Computed values

Compound	Symmetry	Case	Functional	Average nearest-neighbor distance ⟨d_NN⟩ [Å]	Film thickness t from the outermost nuclear positions [Å]	Shortest interatomic distance [Å]
CaZnSn	P6₃mc	(101̄0) surface, film thickness 16.0 Å	r2SCAN meta-GGA	2.836	15.02	2.652